First-principles data

[HSE06 hybrid DFT] Co2AuS4 (I41/amd), copper-on-gold substitution (CuAu), substituted fraction x = 1/4 (remark: doubtful: it includes the strain energy of another functional's geometry): substitution energy E_sub = -0.81 eV
[HSE06 hybrid DFT] BaBi2Al2O7 (R32), tin-on-bismuth substitution (SnBi), substituted fraction x = 1/8: substitution energy E_sub = 0.33 eV
[PET-MAD-S 1.6 (machine-learned potential)] WNi9Sn2 (P4/mmm), cadmium-on-tin substitution (CdSn), substituted fraction x = 1/8: substitution energy E_sub = 0.73 eV
[HSE06 hybrid DFT] MnTiVSe4 (P1), cadmium-on-titanium substitution (Cd_Ti), substituted fraction x = 1/4: substitution energy E_sub = 2.93 eV
[AM05] CsNa2H3 (Immm), lead-on-sodium substitution (PbNa), substituted fraction x = 1/18 (remark: doubtful: it includes the strain energy of another functional's geometry): substitution energy E_sub = 2.09 eV
[optPBE-vdW] indium gallium zinc oxide (R3m), lead-on-indium substitution (PbIn), substituted fraction x = 1/4 (remark: doubtful: it includes the strain energy of another functional's geometry): substitution energy E_sub = 2.16 eV
[DFT (PBEsol)] Mo4Cr3 (Cmmm), tungsten-on-molybdenum substitution (WMo) (14-fold site), substituted fraction x = 1/16: substitution energy E_sub = 0.02 eV
[SCAN] In3Ga2Al3P8 (Cm), cadmium-on-indium substitution (CdIn) (site 2 of 3), substituted fraction x = 1/6 (remark: doubtful: it includes the strain energy of another functional's geometry): substitution energy E_sub = 1.14 eV